- Nb<sub>2</sub>Ni<sub>3</sub>RhAl<sub>6</sub> [I4mm]: DFT-PBEsol bulk modulus 170 GPa
- Rb<sub>2</sub>CuAuC<sub>4</sub> [Pmmm]: Hartree-Fock+SOC volume 30 Å³/atom
- Mg<sub>2</sub>YN [R-3m]: DFT-PBEsol density of states within about 0.2 eV of the Fermi level 0.515 states/eV per atom, mean Fermi velocity 2.885 10⁵ m/s, shear modulus (Hill average) 25.90 GPa, Young's modulus (Hill average) 67.44 GPa, elastic constant C11 143.5 GPa, elastic constant C12 36.49 GPa
- c-zirconium(IV) oxide: rigid-ion Morse (force field) highest zone-centre vibration of the computed cell 913.3 cm⁻¹
- Sr<sub>2</sub>SnO<sub>2</sub>SeS [Cm], biaxial ε<sub>∥</sub> = -0.5%, (100) plane: DFT (r2SCAN) calculated band gap 2.6 eV
- IrPt<sub>3</sub> [Pm-3m], cell parameters taken from IrRh<sub>3</sub>: hybrid DFT (HSE06) calculated band gap 0.0 eV
- ordered Hf<sub>1.5</sub>Ti<sub>0.5</sub>Pd [P4mm], biaxial ε<sub>∥</sub> = -2.4%, (001) plane: hybrid DFT (HSE06) calculated band gap 0.0 eV
- ordered KCaP<sub>0.5</sub>As<sub>0.5</sub> [P4mm]: rMS-RPBEl mean electron mass 0.28 m_e
- HfCo<sub>2</sub>Ga [Fm-3m]: SOGGA density of states within about 0.2 eV of the Fermi level 0.443 states/eV per atom, mean Fermi velocity 3.290 10⁵ m/s, spin polarisation near the Fermi level 56.92 %, largest spin moment on one atom 0.553 μB
- SrZnGa [P6<sub>3</sub>/mmc]: DFT-PBEsol (remark: without LO-TO splitting) top optical phonon 175 cm-1
- NiF<sub>3</sub> (nickel(III) fluoride) [Pm-3m]: DFT (r2SCAN) density 3.802 g/cm³, mean distance to the nearest neighbour 1.848 Å, lattice constant a 3.697 Å, mean distance from the Ni site to its 6 nearest neighbours 1.848 Å
- D03 triiron aluminide: TM density of states within about 0.2 eV of the Fermi level 0.874 states/eV per atom, mean Fermi velocity 2.576 10⁵ m/s, spin polarisation near the Fermi level -50.17 %, largest spin moment on one atom 2.339 μB; vs experiment: ordered moment 2.14 μB (D03, for Fe, the other Fe site, not Fe1)
- Ir<sub>2</sub>PtNi [I-4m2], biaxial ε<sub>∥</sub> = -0.75%, (001) plane: WC density of states within about 0.2 eV of the Fermi level 1.154 states/eV per atom, mean Fermi velocity 3.453 10⁵ m/s
- SnPtS2Se2 [C2/m]: hybrid DFT (HSE06) calculated band gap 1.0 eV
- Rb2BaThTe4 [P2/m]: DFT (r2SCAN) energy of formation -1.6 eV/atom
- ordered Mg<sub>0.5</sub>Cd<sub>0.25</sub>Zn<sub>0.25</sub>Se [Cm]: DFT (LDA) energy of formation -0.9 eV/atom
- ordered Cd<sub>0.25</sub>Hg<sub>0.25</sub>Zn<sub>0.5</sub>Te [P-42m]: DFT (r2SCAN) lowest optical phonon at the zone centre (negative if imaginary) 28.32 cm⁻¹
- LuScAu<sub>2</sub>O<sub>6</sub> [P2/m]: DFT (r2SCAN) volume 13 Å³/atom
- Sr<sub>2</sub>PtTeO<sub>6</sub> [C2/m]: DFT-PBEsol calculated smallest direct gap 1.489 eV
- AlVO<sub>4</sub> (aluminium orthovanadate) [F-43m]: DFT (r2SCAN) (remark: doubtful) hole mass (harmonic mean over directions) 1.804 m_e
- Sc<sub>3</sub>GeSe<sub>2</sub> [Immm]: DFT (r2SCAN) energy of formation -1.6 eV/atom
- CuAlBr4 [I-4]: LDA+U (remark: doubtful) hole mass (harmonic mean over directions) 1.107 m_e
- TaW<sub>2</sub>CN<sub>2</sub> [Cm]: DFT (LDA) energy of formation -1.0 eV/atom
- wurtzite SiGe [P63mc], at 4 GPa: WC lowest optical phonon at the zone centre (negative if imaginary) 57.85 cm⁻¹